Simulation summary

Crystal	System	Method	Remark	Result
unsupported 6-cation-layer (001) slab cleaved from ferroelectric o-HfO$_2$ (Pca21)	polarized along c, with F⁻ and H⁺ adsorbed on the positive and negative surfaces respectively, each at a coverage of 1 per 26 Å²	HSE06 on r2SCAN+rVV10 geometries	this method missed its lab check; sensitive to the arrangement of H; the k-mesh can miss a band edge	ionization energy (IE) from the bulk VBM at the face with positive polarization charge 7.52 eV; bulk-referenced IP on the negative side of the polarization 7.54 eV
unsupported 8-cation-layer (011) slab cleaved from ferroelectric o-Hf$_{0.5}$Zr$_{0.5}$O$_2$ (Pca21)	polar axis c, Hf and Zr in alternate planes, at +3% biaxial strain, bare, faces named by its polarization as cut	r2SCAN+rVV10	not checked against measurements; the film left that phase as it relaxed, and what it became depends on the search; the k-mesh can miss a band edge	ionization energy at the positive polar face 6.31 eV; ionization energy (IE) at the face with negative polarization charge 6.32 eV; P+ surface electron affinity 1.99 eV; EA of the negatively polarized surface 2.00 eV; theoretical bandgap (counting any surface states) 4.32 eV
a free-standing (011) film of 8 cation layers cut from monoclinic (P21/c) ZrO2	in-plane lattice relaxed, with areas as cut, bare	HSE06 on r2SCAN+rVV10 geometries	not checked against measurements; the k-mesh can miss a band edge	average ionization potential of the two surfaces 7.16 eV; electron affinity averaged over both surfaces 1.79 eV; theoretical bandgap (counting any surface states) 5.37 eV